Computed values

DFT (PBE) gives PtAuCu2Zn4 in Pmmm, orthorhombic (cell parameters taken from CoAuCu2Zn4) a mean density of states in a window of roughly ±0.2 eV centred on EF of 0.271 states/eV per atom.
MACE-MPA-0 (machine-learned potential) gives In2GaAs3 in P3m1 a formation enthalpy of -0.26 eV atom⁻¹.
DFT (PBE) gives CdSnO2Se in P4/mmm a calculated bandgap energy of 0.00 eV.
HSEsol predicts that stannite Ag2ZnSnTe4 has a calculated minimum direct band gap of 0.272 eV.
DFT (PBEsol) gives Cr3Te2Se in P-6m2 (on the lattice of V3Te2Se) a magnetic moment per atom of 1.71 μB/atom.
r2SCAN meta-GGA predicts that ordered Sn0.75Si0.25 in P63mc, hexagonal has a volume per atom of 31.0 Å³/atom.
DFT (PBE) predicts that WGeSi in I4mm, tetragonal (-3% (001) biaxial strain) has a mean density of states in a window of roughly ±0.2 eV centred on EF of 0.204 states/eV per atom and an avg. Fermi velocity vF of 5.127 10⁵ m/s.
DFT (PBEsol) predicts that Sc2In3Al2N7 in R3m (+1% uniaxial strain along [0001]) has a CBM effective mass of 0.50 m_0.
DFT (PBEsol) gives Fe4AsP in P4mm a mean density of states in a window of roughly ±0.4 eV centred on EF of 0.998 states/eV per atom and a maximum local spin moment of 1.917 μ_B.
PBE+D3(BJ) predicts that gold dioxide (AuO2) in Cmcm, orthorhombic has a mass density of 9.176 g/cm³, an average nearest-neighbor distance ⟨dNN⟩ of 1.991 Å, an a of 3.044 Å, a unit-cell edge length b of 10.67 Å, a lattice parameter c of 5.103 Å and a ⟨d⟩ from the Au site to its 4 NNs of 1.992 Å.
optB88-vdW predicts that NbRu2Al in Fm-3m, cubic has a B0 of 232 GPa.
RPBE predicts that ordered W0.75Mo0.25O3 in P4, tetragonal (remark: doubtful) has a mh* (harmonic average over directions) of 1.853 m_0.
DFT (PBEsol) predicts that ordered Zr0.2Ti0.8N in I4/m, tetragonal (+2% (001) biaxial strain) has a calculated bandgap energy of 0.00 eV.
HSE06 hybrid DFT gives In2AlP3 in P3m1, trigonal a calculated minimum direct band gap of 1.980 eV.
PET-MAD-S 1.6+D3(BJ) (machine-learned potential) gives ZnInAlS4 in I-4, tetragonal a B0 of 48 GPa.
DFT (PBE) predicts that ZrVSiGe in Pmm2, orthorhombic (-1.2% (001) biaxial strain) has a calculated bandgap energy of 0.00 eV.